Computed values

Calculations on ordered GeS$_{0.5}$Te$_{0.5}$ (Pm) with rev-vdW-DF2 yield a median photon energy of the optical transitions of 2.329 eV. Calculations on an isolated sheet of MnSeTe (bilayer, 180° twist, Se on top of Se) with mTASK yield a net magnetic moment μ of 1.03 μB per atom. With MACE-MPA-0 (machine-learned potential), we obtain for La$_{2}$Rh$_{2}$Pd$_{2}$BiSbAs$_{2}$ (P4mm) (superlattice, 1/1 stacking) a mean atomic volume of 21.5 A^3/atom. Calculations on Ag$_{2}$AlFeCl$_{6}$I$_{2}$ (P1) (superlattice, 2/2 stacking) with DFT (PBEsol) yield a net magnetic moment μ of 0.42 μB per atom. Calculations on PdSn4 (Ccce) with vdW-DF-cx yield a computed bandgap energy of 0.00 eV. With DFT (r2SCAN), we obtain for Ca$_{2}$Mn$_{2}$SbAsH$_{2}$ (P4mm) (superlattice, 1/1 stacking) (remark: not the ground state; doubtful: it includes the strain energy of another functional's geometry) a formation enthalpy of -0.57 eV per atom. With SG4, we obtain for MoPdPt (Cmmm) (1 + 1 superlattice) an electronic density of states near the Fermi level (within about 0.4 eV) of 0.749 states/eV per atom. Calculations on TlSb$_{2}$ (P6/mmm) with DFT (PBEsol) yield a formation enthalpy of 0.04 eV per atom. With hybrid DFT (HSE06), we obtain for SrAuSi (P-6m2) (remark: doubtful: it includes the strain energy of another functional's geometry) a formation enthalpy of -0.60 eV per atom. With DFT (r2SCAN), we obtain for CsAuSe$_{2}$ (P4/mbm) a m$_{h}$* (harmonic average over directions) of 1.105 m0. Calculations on ordered PdAl$_{0.5}$Ga$_{0.5}$ (P4/mmm) (superlattice, 3/3 stacking) with DFT (r2SCAN) yield a bulk modulus B$_{0}$ of 162 GPa. Calculations on Fe$_{4}$Ni$_{2}$AlGa (P-4m2) (superlattice, 2/2 stacking) with TPSS yield a formation enthalpy of -0.26 eV per atom. Calculations on Hf$_{2}$RuRh (P4/mmm) (superlattice, 2/2 stacking) with DFT (r2SCAN) yield a formation enthalpy of -0.90 eV per atom. With PET-OMat-S (machine-learned potential), we obtain for ordered TiSe$_{0.5}$S$_{0.5}$ (P-6m2) (superlattice, 3/3 stacking) a mean atomic volume of 16.0 A^3/atom. When Cu5Sn (phase not stated) is measured, the band gap is 0 eV (metallic, no gap). With LAK, we obtain for Cu5Sn (R32) a computed bandgap energy of 0.00 eV. Calculations on MgNbFe$_{2}$ (Fm-3m) with HSE03 (remark: doubtful) yield a mean atomic volume of 16.1 A^3/atom.